CuH in P63mc was studied in GW (G0W0 from PBEsol), where its calculated smallest valence-to-conduction band gap at the same k-point equals 1.754 eV.
BaBi2Al2O7 in R32 (-3% [0001] uniaxial strain) was studied in HSE06, where its calculated smallest valence-to-conduction band gap at the same k-point equals 4.721 eV, its E(ε) − E(0) equals 4.267 meV per atom and its uniaxial tensile stress (negative in compression) equals -2.346 GPa.
C7H5Br2NO2 in P-1 was studied in HSE06+D3(BJ), where its calculated smallest valence-to-conduction band gap at the same k-point equals 3.843 eV and its hole conductivity effective mass (directional harmonic mean) equals 2.930 m0.
Ge2ZnO2Cl2 in C2/m was studied in HSE06, where its calculated smallest valence-to-conduction band gap at the same k-point equals 3.587 eV.
Within DD-r2SCANH, C10H6Tl2F4N4 in C2/m (under 2 GPa) is found to have a calculated smallest valence-to-conduction band gap at the same k-point of 3.901 eV.
Within DD-r2SCANH, RbAgSiCl6 in P312 is found to have a calculated smallest valence-to-conduction band gap at the same k-point of 6.258 eV and a median of the energy distribution of optical transitions of 13.33 eV.
PbN3I in P21/m was studied in HSE06 (remark: doubtful: this method may have relaxed the cell to another structure than the given one), where its calculated smallest valence-to-conduction band gap at the same k-point equals 3.366 eV.
M-type LuTaO4 in C2/c (-1% biaxial strain in the (100) plane) was studied in r2SCAN, where its calculated smallest valence-to-conduction band gap at the same k-point equals 4.633 eV.
KTlBr2 in R-3m (lattice parameters set to KTlI2 values) was studied in N12, where its calculated smallest valence-to-conduction band gap at the same k-point equals 3.372 eV.
Within HSE06, In2O3 in C2/m (under 10 GPa) is found to have a calculated smallest valence-to-conduction band gap at the same k-point of 2.528 eV. In the lab, In2O3 (Ia-3) at ambient pressure shows a band gap of 2.7 eV.
Within HSE06, LiGe2P3 in Cc is found to have a calculated smallest valence-to-conduction band gap at the same k-point of 1.617 eV.
Within GW (G0W0 from r2SCAN), Bi2CN2O2 in P-3m1 is found to have a calculated smallest valence-to-conduction band gap at the same k-point of 3.215 eV and a median of the energy distribution of optical transitions of 6.409 eV.